crystal  symmetry  system  functional  binding energy of one added He atom [eV]  volume that one added He atom takes up [Å³]  change of the cell's net moment with one He atom added [μB]
Si2ON2  #44  helium interstitial  r2SCAN  -0.31  4.7  0.00